DFT results

With PET-OMat-S (machine-learned potential), we obtain for Li6VBr2Cl6 in Fm-3m an E_mix (ref. Li6VCl8 and Li6VBr8, both Fm-3m) of 11.41 meV/atom, a Poisson's ratio (Voigt–Reuss–Hill average) of 0.246, an isotropic aggregate V_P of 4.056 km/s, a polycrystalline transverse sound velocity of 2.352 km/s and a Debye temperature from elastic constants of 288.4 K.